Computed values

DFT (PBE) run on rhombohedral intermetallic NiAl (R-3m), Mn dopant on a Ni site, 1 in 16 finished: DOS near EF (about ±0.4 eV) = 0.528 states/eV per atom, degree of spin polarisation around EF = -5.27 %, total magnetic moment per cell = 3.122 μB, largest on-site spin moment = 2.816 μB
DFT (PBE) run on rhombohedral Ti7CN6 (R-3m), Zr dopant on a Ti site (site 4 of 4), 14.3% Zr finished: DOS near EF (about ±0.4 eV) = 0.384 states/eV per atom